DFT results

Calculations on a Pca2_1 HfO2 (001) slab in vacuum (6 cation layers) (polar axis c, at +1.5% biaxial strain, bare, faces named by its polarization as cut) with r²SCAN on r²SCAN+rVV10 geometries (remark: not checked against measurements; the film left that phase as it relaxed, and what it became depends on the search) yield a surface excess energy per unit area, averaged over both sides and referenced to the equally strained crystal of 1.592 J/m2, a total energy referenced to the zero-strain bulk monoclinic phase (space group P21/c) of 524.0 meV per cation and a vacuum level offset ΔE_vac (positive polar face minus negative polar face) of 0.00 eV.
Calculations on a Pca2_1 Hf0.5Zr0.5O2 (101) slab in vacuum (3 cation layers) (polar axis c, Hf and Zr in alternate planes, bare, faces named by its polarization as cut) with r²SCAN on r²SCAN+rVV10 geometries (remark: not checked against measurements; the film left that phase as it relaxed, and what it became depends on the search) yield a slab energy in excess of the bulk crystal divided by the total area of both surfaces of 1.651 J/m2, a ΔE vs. bulk monoclinic (P21/c) of 1318.4 meV per cation and a vacuum level offset ΔE_vac (positive polar face minus negative polar face) of 0.07 eV.
Calculations on a Pbcn ZrO2 (100) slab in vacuum (4 cation layers) (indexed on a 5.0 × 5.6 × 5.2 Å cell, bare) with r²SCAN+rVV10 (remark: not checked against measurements; the Pbcn crystal isn't quite a minimum; the film left that phase as it relaxed, and what it became depends on the search) yield a slab energy in excess of the bulk crystal divided by the total area of both surfaces of 1.726 J/m2, a ΔE vs. bulk monoclinic (P21/c) of 926.5 meV per cation and a size of the vacuum-level shift from one face to the other of 0.00 eV.